{"compound": "InCN2", "space_group": "#194", "method": "optB88-vdW", "remark": "doubtful: it includes the strain energy of another functional's geometry", "formation energy [eV/atom]": 0.11}
{"compound": "In3Ga", "space_group": "Cmmm", "method": "DFT (r2SCAN)", "formation energy [eV/atom]": 0.05}
{"compound": "WMoSe3Te", "space_group": "#156", "method": "LDA+SOC", "remark": "doubtful: it includes the strain energy of another functional's geometry", "formation energy [eV/atom]": -0.52}
{"compound": "LaCoAl2", "space_group": "#65", "method": "DFT-PBEsol", "remark": "doubtful: it includes the strain energy of another functional's geometry", "formation energy [eV/atom]": -0.39}
{"compound": "WGeO4", "space_group": "#123", "method": "DFT (LDA)", "formation energy [eV/atom]": -1.91}
{"compound": "LaFe2P2", "space_group": "#139", "method": "DFT-PBEsol", "formation energy [eV/atom]": -1.09}
{"compound": "lanthanum(III) selenide (La2Se3)", "space_group": "#166", "method": "PBE+D3(BJ)", "formation energy [eV/atom]": -1.89, "experimental value": "La2Se3 (I-43d): formation enthalpy = -933.5 kJ/mol, or -1.935 eV/atom"}
{"compound": "NaCl-type zirconium monosulfide", "method": "DFT-PBEsol", "formation energy [eV/atom]": -1.54}
{"compound": "WZrS2Te2", "space_group": "#187", "method": "DFT-PBE", "remark": "doubtful: it includes the strain energy of another functional's geometry", "formation energy [eV/atom]": -0.68}
{"compound": "AuBiS2", "space_group": "#156", "method": "SevenNet-0 (machine-learned potential)", "remark": "doubtful: it includes the strain energy of another functional's geometry", "formation energy [eV/atom]": -0.13}
{"compound": "TiCo2", "space_group": "#194", "method": "DFT (r2SCAN)", "remark": "doubtful: it includes the strain energy of another functional's geometry", "formation energy [eV/atom]": -0.23}
{"compound": "Na3Li3P2", "space_group": "Pmmm", "method": "MACE-MPA-0 (machine-learned potential)", "formation energy [eV/atom]": -0.36}